DFT results

amorphous InGaZnO_x (In/Ga/Zn molar ratio 1/1/2), Zn atom (bonded to 4 O at 1.93 to 1.97 Å), defect-free, melt-quenched sample 5 | HSE06 on r2SCAN geometries (remark: such values missed their lab check; a learned potential made the glass) | ⁶⁷Zn quadrupolar coupling constant C_Q: -10.2 MHz
CH3C(CH2)CH3 adsorbed on Al/Co-terminated CoAl(110) | optB88-vdW//rev-vdW-DF2 (remark: the same calculation in rev-vdW-DF2 missed its lab check on binding energies) | ΔG of adsorption at 200 °C and a pressure of 10 Pa, harmonic adsorbate model: 0.23 eV | ΔG of adsorption at 300 °C and a pressure of 10 Pa, harmonic adsorbate model: 0.51 eV | ΔG of adsorption at 400 °C and a pressure of 10 Pa, harmonic adsorbate model: 0.78 eV
CHCHCHC/Mo3Si(110) (Si-terminated) | rev-vdW-DF2 | q_Bader(ads): -2.12 e | adsorption-induced work function shift Δφ for a surface area of 1.35 nm² per adsorbate: -0.27 eV | highest harmonic vibrational frequency of the adsorbate: 3030 1/cm
complex of one oxygen vacancy and added NH near the boundary between an amorphous SiO2 film and the underlying amorphous InGaZnO4 (atomistic model 2), z = 2.3 Å into amorphous InGaZnO4, with z = 0 at interface 1 | DFT-r2SCAN (remark: one site in one model; the defect moves or rebonds away from this site; an unsure charge correction; a lower structure may be missing; the passivant doesn't stay bonded at the defect; includes a wider rearrangement of the stack; not checked against measurements) | NH binding energy (positive = bound) vs. the free radical, charge state +2 before and after: 1.87 eV | BE w.r.t. free NH radical (EF at amorphous InGaZnO4 VB maximum, positive = bound): 2.61 eV
Si52N56H16 supercell representing Si-rich amorphous SiN:H with 13 at% H, reaction Si-N + H2 → Si-H + H-N of one molecule with one Si-N bond, for one representative 1.75 Å Si–N bond, attacked Si coordinated by 4 N, leaving N by 3 Si, at 125° and 127° to the breaking bond | transition-state theory on r2SCAN+rVV10 (remark: not checked against measurements; the glass is a bond-switching model; other bonds change too; the highest of 2 saddles; a higher saddle may lie on the way; no tunnelling or back reaction) | log₁₀(k0/s⁻¹) at 25 °C, with the zero-point term absorbed into the prefactor k0: 10.0 | log10 of the reaction rate constant k in s⁻¹ at 400 °C, starting from the molecular precursor state beside the bond: -11.0 | log10(r/s⁻¹) for the per-bond rate r at 400 °C and an equilibrium gas pressure of 1 bar: -13.6 | log₁₀(k0/s⁻¹) at 400 °C, with the zero-point term absorbed into the prefactor k0: 9.8 | log10 of the reaction rate constant k in s⁻¹ at 900 °C, starting from the molecular precursor state beside the bond: -2.4 | log10(r/s⁻¹) for the per-bond rate r at 900 °C and an equilibrium gas pressure of 1 bar: -5.1
neutral Ar atom interacting with a neutral Ag atom in vacuum, lowest electronic state found, relative to the separated-atom limit | scalar-relativistic PBE0 (remark: not checked against measurements) | interaction energy at a separation of 0.6 Å: 887.3 eV | interaction energy at a separation of 0.7 Å: 530.2 eV | interaction energy at a separation of 0.8 Å: 314.1 eV | interaction energy at a separation of 0.9 Å: 191.9 eV | interaction energy at a separation of 1 Å: 121.8 eV | interaction energy at a separation of 1.1 Å: 79.82 eV
the first transition state in the aqueous cleavage of the Si-Ge bond of Si(OSiH3)(GeH3)2-GeH3 (a cluster model of SiGe under its native oxide) by HF2⁻, 3 further explicit waters, etchant at 1 mol/L, associative path; at this point: Si-F forms and 2 H transfers | ωB97M-V/SMD//B3LYP-D4 | Si–Ge(leaving group) Wiberg bond index: 0.96 | net atomic charge of the silicon centre from intrinsic atomic orbitals: 0.60 e | partial charge on the leaving germanium from intrinsic atomic orbital analysis: 0.23 e | forming-bond Si–F Wiberg index: 0.09
gas-phase dissociative electron attachment e⁻ + nOctSH → CH3CH2CH2CH2CH2CH2CH2CH2 + SH⁻, parent molecule: 1-octanethiol | r2SCAN-D4//ωB97X-D3(BJ) (remark: not checked against measurements) | thermodynamic threshold energy at 0 K: 0.71 eV